Simulation summary

With r2SCAN meta-GGA, we obtain for B4 Ca2 Ga1 O14 Sc3 (R3, no. 146) a formation energy of -3.05 eV per atom.

Calculations on Al2 Ir3 Mn1 (P$\bar{3}$m1, no. 164) with PET-OMat-S (machine-learned potential) yield a formation energy of -0.72 eV per atom.

With MACE-MPA-0 (machine-learned potential), we obtain for Ge1 Nb1 Zr1 (P4/nmm, no. 129) a formation energy of -0.71 eV per atom.

Calculations on Na2 P1 S4 Tl1 (I$\bar{4}$2m, no. 121) with MS2 yield a formation energy of -0.79 eV per atom.

With r²SCAN+rVV10, we obtain for WMo2Te6 (P-6m2) a formation energy of -0.22 eV per atom.

Calculations on C8 O4 S2 (Pnnm, no. 58) with r²SCAN+D4 yield a formation energy of -0.13 eV per atom.

With DFT (PBEsol), we obtain for Pb2TiTaO6 (P4/mmm) a formation energy of -2.31 eV per atom.

Calculations on As2 In3 P1 (Immm, no. 71) with r2SCAN meta-GGA yield a formation energy of -0.13 eV per atom.

Calculations on Au8 In5 Ni1 (Amm2, no. 38) with WC (remark: doubtful: it includes the strain energy of another functional's geometry) yield a formation energy of -0.08 eV per atom.

Calculations on Co1 Cu1 Ni1 (P3m1, no. 156) with r²SCAN-L (remark: doubtful: it includes the strain energy of another functional's geometry) yield a formation energy of 0.07 eV per atom.

Calculations on Br3 C6 F3 (C2/c, no. 15) with DFT-LDA (remark: doubtful: it includes the strain energy of another functional's geometry) yield a formation energy of -0.42 eV per atom.

Calculations on ordered Cs$_{0.5}$Li$_{0.5}$Hg$_{2}$Bi (P3m1, no. 156) with revTPSS (remark: doubtful: it includes the strain energy of another functional's geometry) yield a formation energy of -0.14 eV per atom.

With HSE06 hybrid DFT, we obtain for Au3 Ni5 (I$\bar{4}$m2, no. 119) (FM spin arrangement) (remark: doubtful: it includes the strain energy of another functional's geometry) a formation energy of -0.04 eV per atom.

With vdW-DF-cx, we obtain for Cu1 Ga4 Ni5 (P4/mmm, no. 123) (remark: doubtful: it includes the strain energy of another functional's geometry) a formation energy of -0.30 eV per atom.

Calculations on Cu1 In2 Ni5 (R$\bar{3}$m, no. 166) with r2SCAN meta-GGA yield a formation energy of -0.02 eV per atom.

Calculations on Au1 Ba4 Ru1 (C2/m, no. 12) with HSE06 hybrid DFT yield a formation energy of -0.07 eV per atom.

With rev-vdW-DF2, we obtain for ordered TlGaSe$_{1.75}$Te$_{0.25}$ (P3m1, no. 156) a formation energy of -0.28 eV per atom.

Calculations on Ba1 K1 Mo6 Se6 (P$\bar{6}$, no. 174) with optPBE-vdW yield a formation energy of -0.80 eV per atom.

Calculations on ordered Mg$_{0.5}$Hg$_{0.25}$Zn$_{0.25}$Se$_{0.25}$Te$_{0.75}$ (Amm2, no. 38) with DFT (PBEsol) yield a formation energy of -0.61 eV per atom.

With rSCAN, we obtain for Ag2 Bi1 In5 Ni2 (P3m1, no. 156) (remark: doubtful: it includes the strain energy of another functional's geometry) a formation energy of 0.00 eV per atom.

With RPA@r²SCAN, we obtain for As3 B2 In2 P1 (Cm, no. 8) a formation energy of 0.10 eV per atom.

With WC, we obtain for O1 Rb6 Se2 (P$\bar{3}$m1, no. 164) (remark: doubtful: it includes the strain energy of another functional's geometry) a formation energy of -1.19 eV per atom.

Calculations on Ge2 V1 (Fddd, no. 70) with RPA@r²SCAN yield a formation energy of -0.14 eV per atom.

Calculations on Al6 Co1 Pt1 Rh4 (P4/mmm, no. 123) with r2SCAN meta-GGA (remark: doubtful: it includes the strain energy of another functional's geometry) yield a formation energy of -1.03 eV per atom.